DFT results

Compound & Symmetry & Method & Formation energy from the elements [eV/atom] \\
\hline
Ti$_{2}$PtGe$_{2}$ & #127 & PET-MAD-S 1.6 (machine-learned potential) & -0.70 \\
VCr$_{5}$Mo & #11 & MACE-MPA-0 (machine-learned potential) & 0.01 \\